DFT results

* Ga₄AsSb₃ (#115): TM calculated minimum direct band gap 0.256 eV; vs experimental value: GaAs0.25Sb0.75 (alloy, F-43m): band gap 0.68 eV (polycrystal, 300 K, optical)